Calculated properties

Co3Cu4Al5 (Cmm2) by DFT (LDA) => total magnetic moment per atom 0.19 μB/atom
tetragonal CrMn2AlN (P4/mmm), on the lattice of CrMn2GaN by DFT (LDA) => total magnetic moment per atom 0.41 μB/atom